DFT results

| crystal | space group | method | energy of formation [eV per atom] |
|---|---|---|---|
| Ba4Mo2O7 | C2/m | r2SCAN+U | -2.59 |
| LiFeN | Pnma, #62 | r2SCAN+rVV10 | -0.41 |
| LiTiPtGa | P4/nmm, #129 | r2SCAN | -0.56 |
| Fe5Co3 | Im-3m, #229 | PBE | -0.07 |
| RaHfO3 | Pm-3m, #221 | HSE06 | -3.36 |
| CdPd2F6 | I41/amd, #141 | r2SCAN | -1.70 |
| ZrH3 | Pm-3n | r2SCAN | -0.40 |
| BiAuTe2 | R-3m | r2SCAN+rVV10 | -0.09 |
| Hf3N4 | Cmc21, #36 | PBE | -1.40 |
| B2 NbRu | - | r2SCAN | -0.21 |
| Ba2LaTaO6 | C2/m, #12 | r2SCAN | -3.38 |
| CeCdF6 | Pmn21, #31 | r2SCAN | -3.43 |